Simulation summary

ordered Ba0.5Sr0.5In2Sb2 in P-3m1 was studied in PET-OMat-S (machine-learned potential), where its bulk modulus equals 34 GPa.
ordered Zr0.5Ti0.5Cu in P4mm was studied in EAM (force field), where its bulk modulus equals 119 GPa.